Computed values

Q: What does r2SCAN ΔSCF on r2SCAN+rVV10 geometries give for a surface Rh atom (bonded to 9 Rh, and to C of the adsorbate; 0.2 Å above the adsorbate-free surface's top heavy atom; one of 3 alike) beside intact adsorbed Co(CO)3(NO) on bare Rh(111) (coverage 1.01 per nm²) (remark: its lab check passed, but had no case like this; at best metastable, as a reacted form is lower)?
A: The binding energy of the Rh 3d5/2 photoemission line (zero at the Fermi level, calibrated using one measured line) is 307.45 eV, the E<sub>B</sub>(Rh 3d5/2) − E<sub>B</sub>(substrate Rh 3d5/2) is 0.24 eV, the initial-state Rh 3d5/2 chemical shift referenced to the substrate signal is -0.06 eV and the core-hole screening contribution to the Rh 3d5/2 BE shift relative to the substrate signal is 0.30 eV.